Task: estimate the PBEsol+DMFT result for monoclinic GaAl₂Fe₉ [C2/m] (C2/m atomic arrangement).
Answer: largest long-lived d-shell local moment in the paramagnetic state 2.227 μB and largest equal-time local magnetic moment of any d shell 2.548 μB